Simulation summary

compound	space group	case	functional	remark	theoretical smallest direct gap [eV]
Br6PbSrTl2	R3, no. 146	-	LDA	-	3.258
SrCd2O3	Immm	on the lattice of SrZn2O3	LDA	doubtful: the gap is so narrow that the bands may be crossed or inverted	1.252